Calculated properties

formula	space group	system	theory	theoretical band gap [eV]
Ba2NH	P-3m1	(11-20) surface, 5.8 Å film	HSE	1.17
barium scandium oxide Ba₂ScO₄	I4/mmm, #139	(001)-oriented surface, 19.8 Å thick layer	GGA-PBEsol	0.00
In2Ga2N3As	Cm	(010) surface, 3.4 Å film	r²SCAN	2.05
Mg2ScZn	P4mm	(110) surface, 8.9 Å film	HSE	0.00